Computed values

HISS predicts that Ba5La intermetallic in P4/mmm (remark: doubtful: it relaxed to a cell whose proportions differ from the given one's by over 8%) has a volume of 62.8 Å³ per atom.
DFT (LDA) gives Zn5CdSSe5 in Cm (+3.6% [001]/[010] shear strain) a strain-induced change in total energy of 2.243 meV/atom and a τ of 0.901 GPa.
HSE12 gives Sr2PdPt intermetallic in R3m a volume of 34.2 Å³ per atom.
DFT-r2SCAN predicts that NiSiP in F-43m (remark: without LO-TO splitting) has a highest phonon wavenumber at q = 0 (without LO–TO splitting) of 259 cm⁻¹.
MN15-L predicts that GaB3As4 in R3m (under 10 GPa pressure) has an average DOS within approximately ±0.2 eV of the Fermi level of 0.066 states/eV per atom.
PET-OMat-S+D3(BJ) (machine-learned potential) predicts that Ca2Pb2IBr7 in Cm has a volume of 34.9 Å³ per atom.
OFR2 predicts that Ga2Si2O7 in Fd-3m has a volume of 8.7 Å³ per atom.
PET-OMat-S (machine-learned potential) predicts that the vanadium cobalt selenide VCo3Se4 in P-43m has a lowest optical phonon frequency at Γ (imaginary shown as negative) of 58.97 cm⁻¹.
DFT-r2SCAN gives the zirconium aluminum carbide Zr3AlC in Pm-3m a lowest optical phonon frequency at Γ (imaginary shown as negative) of 165.6 cm⁻¹.
MACE-MPA-0 (machine-learned potential) gives MoCo intermetallic in Pmma a heat of formation of 0.05 eV per atom.
DFT-PBEsol gives HgPb3STe3 in R3m (remark: without LO-TO splitting) a highest phonon wavenumber at q = 0 (without LO–TO splitting) of 181 cm⁻¹.
DFT-PBEsol gives the barium strontium hafnium oxide BaSr2Hf3O9 in P4/mmm a G_H of 102.7 GPa, an E_VRH of 256.5 GPa, an elastic constant C11 of 356.6 GPa, an elastic constant C12 of 78.18 GPa and an elastic constant C13 of 76.74 GPa.
DFT (LDA) gives AlB2P3 in P3m1 (under 12 GPa pressure) (remark: without LO-TO splitting) a highest phonon wavenumber at q = 0 (without LO–TO splitting) of 797 cm⁻¹.
HLE17 predicts that Cd3MgTe3Se in R3m has a calculated minimum direct band gap of 1.707 eV.
MACE-MPA-0 (machine-learned potential) predicts that the hafnium vanadium phosphide HfVP in P-62m (remark: without LO-TO splitting) has a highest phonon wavenumber at q = 0 (without LO–TO splitting) of 434 cm⁻¹.
DFT-HSE06 gives KF in Fm-3m (+0.8% biaxial strain in the (111) plane) a unit-cell parameter a of 5.393 angstrom, a density ρ of 2.461 g/cm³, a ⟨d_NN⟩ of 2.696 angstrom, a d_min(F–first shell) of 2.696 angstrom, a longest center-to-vertex distance in the F coordination polyhedron of 2.696 angstrom and a (111) out-of-plane strain of -0.753 %. In the lab, unstrained KF (cubic, Fm-3m) shows a density of 2.48 g/cm³ (298 K). In the lab, unstrained KF (sodium chloride structure, Fm-3m) shows a = 5.33 Å (298 K).